Q: What does r²SCAN with HSE06 band edges give for Be_{Ga} in monoclinic CuBeGaSe3 [Cm, No. 8] (at the chemical potential limit most favorable to the defect)?
A: The formation energy with Fermi level at valence band top (charge 0) is 0.35 eV and the formation energy with Fermi level at valence band top (charge -1) is 0.47 eV.